Simulation summary

triclinic Ta3NbAs4P4 (space group P1, No. 1)
functional: GGA-PBEsol
incompressibility: 156 GPa

TiIrCuAl (space group F-43m)
functional: GGA-PBEsol
incompressibility: 195 GPa

orthorhombic Sc4S3O4 (space group Amm2, No. 38)
functional: SevenNet-0+D3(BJ) (machine-learned potential)
incompressibility: 105 GPa

monoclinic Bi2InTe4Cl (space group C2/m, No. 12)
functional: GGA-PBEsol
incompressibility: 23 GPa

TiPdPt (space group P63/mmc)
functional: PET-OMAD-S (machine-learned potential)
incompressibility: 202 GPa

rhombohedral InGa2B2As5 (space group R3m, No. 160)
functional: GGA-PBEsol
incompressibility: 79 GPa

tetragonal CuIn4AlS8 (space group P-42m, No. 111)
functional: PET-OMat-S (machine-learned potential)
incompressibility: 34 GPa

orthorhombic barium triselenide (space group Cmcm, No. 63)
functional: GGA-PBEsol
incompressibility: 21 GPa